r2SCAN meta-GGA predicts that interstitial Na in amorphous Ta2N (largest-void insertion with ionic relaxation, mean of the per-site values) (remark: a learned potential made the glass) has a net Bader charge on Na in the relaxed resting position of 0.78 e, an atomic volume of Na at its relaxed site from Bader analysis of 6.7 Å^3, a magnetic moment of Na at its equilibrium site of 0.0 μB and an equilibrium distance between Na and the closest atom of 2.17 Å.

r2SCAN meta-GGA predicts that densified a-SiO2 with one extra Na atom (charge state +1, averaged over the lowest-energy site in each cell) (remark: the glass is a bond-switching model) has a q_Bader(Na) of 0.91 e and a total magnetic moment of 0 μB.

r2SCAN meta-GGA predicts that Na substituting for W in tungsten disilicide (WSi2) (I4/mmm) has a Na Bader charge of 0.75 e, a μ(Na) of 0.0 μB, a relaxation volume ΔV_rel of 6.7 Å^3, a d_min(Na-Si) of 2.66 Å and a d_min(Na-W) of 3.20 Å.

r²SCAN+rVV10 gives Na on free-standing graphene with an N_4 divacancy (N substituting rim carbons) (where the atom settles on the sheet) a q_Bader(Na) of 0.88 e and a d_min(Na–N) of 2.27 Å.

r²SCAN+rVV10 gives one Na adatom on 2% biaxially tensile-strained free-standing monolayer 1H-MoS2 with two S vacancies, one on each face, as near as they can be (where the atom settles on the sheet) a q_Bader(Na) of 0.89 e, a Hirshfeld-partitioned spin magnetization on Na of 0.00 μB, a total magnetic moment of 1 μB and a d_min(Na–Mo) of 3.28 Å.

r2SCAN meta-GGA predicts that interstitial Na in amorphous SrTiO3 (charge state q = +1, arithmetic mean over cells) (remark: a learned potential made the glass) has a Bader charge of sodium (Na) at the beginning of the diffusion hop of 0.88 e, a total magnetization at the starting point of the migration path of 0 μB, a d_min(Na–X), X = any atom, migration initial state of 2.29 Å and an elastic strain energy of the glass network at the start of migration of 0.78 eV.

r²SCAN+rVV10 predicts that pristine monolayer hexagonal BN (h-BN), free-standing, with a single sodium atom on it (where the atom settles on the sheet) has a q_Bader(Na) of 0.10 e, a Hirshfeld-partitioned spin magnetization on Na of 0.83 μB, a total magnetic moment of 1 μB, a d_min(Na–N) of 3.79 Å and a d_min(Na–B) of 3.84 Å.

r2SCAN meta-GGA gives interstitial Na in amorphous Y2Si2O7 (charge state q = +1, arithmetic mean over cells) (remark: a learned potential made the glass) a Bader charge of sodium (Na) at the beginning of the diffusion hop of 0.90 e, a total magnetization at the starting point of the migration path of 0 μB, a d_min(Na–X), X = any atom, migration initial state of 2.28 Å and an elastic strain energy of the glass network at the start of migration of 0.37 eV.

r2SCAN meta-GGA predicts that a single Na impurity atom in a borosilicate glass of composition four B to 15 Si (charge state q = +1, arithmetic mean over cells) (remark: the glass is a bond-switching model) has a Bader atomic charge of Na at the TS of the hop of 0.92 e, a total magnetisation at the diffusion saddle point of 0 μB, a nearest-neighbor distance of Na at the transition state of migration of 2.28 Å and an E_strain of the glass (transition state of migration) of 0.45 eV.

r2SCAN meta-GGA predicts that Na substituting for Ta in amorphous Cu50Ta50 (average over sites) (remark: a learned potential made the glass) has a q_Bader(Na) of 0.72 e, a Bader atomic volume of Na of 7.1 Å^3, a magnetic moment per Na atom of 0.0 μB and a minimum interatomic distance to Na of 2.54 Å.

r²SCAN+rVV10 predicts that 1H-WSe2 monolayer, free-standing, with two side-by-side Se vacancies in the upper Se plane and one Na atom (adsorption geometry, approach from the underside) has a q_Bader(Na) of 0.89 e, a Hirshfeld-partitioned spin magnetization on Na of 0.00 μB, a total magnetic moment of 1 μB and a d_min(Na–Se) of 2.84 Å.

r2SCAN meta-GGA predicts that interstitial Na in amorphous ZrSiO4 (charge state +1, averaged over the lowest-energy site in each cell) (remark: a learned potential made the glass) has a q_Bader(Na) of 0.91 e and a total magnetic moment of 0 μB.

r²SCAN+rVV10 predicts that Na adatom on free-standing single-layer 1T-PtSe2 with a V_Pt monovacancy (adatom arriving from the upper side, at its relaxed position) has a q_Bader(Na) of 0.86 e, a Hirshfeld-partitioned spin magnetization on Na of 0.01 μB, a total magnetic moment of 1 μB and a d_min(Na–Se) of 2.78 Å.

r2SCAN meta-GGA predicts that vacancy-mediated Na diffusion in copper (Cu) (Fm-3m) (Cu-site substitutional–vacancy pair, vacancy also on the Cu site) has a Bader charge on Na in the most stable configuration of 0.75 e, a Na magnetic moment in the lowest-energy configuration of 0.0 μB, a defect relaxation volume in the ground state of 4.2 Å^3 and a nearest sodium-copper separation in the lowest-energy state of 2.52 Å.

r2SCAN meta-GGA predicts that interstitial Na in amorphous Si4O5N2 (charge state +1, averaged over the lowest-energy site in each cell) (remark: a learned potential made the glass) has a q_Bader(Na) of 0.93 e and a total magnetic moment of 0 μB.